When the band of the symmetric Si-C stretch of CH3 bonded to Si (mixed with the symmetric Si-O stretch of O bonded to two Si; 4 modes per cell) on α-cristobalite SiO2(101) surface with 2.4 trimethylsiloxy and 2.4 OH groups per nm² (A_cell = 1.6 nm²) is calculated with r2SCAN+rVV10 (remark: such values missed their lab check in r2SCAN+rVV10; one of several forms of this termination; less sure, as it couples to atoms that were held), the harmonic wavenumber of the band's lowest mode is 597 cm-1 and the harmonic wavenumber of the band's highest mode is 609 cm-1.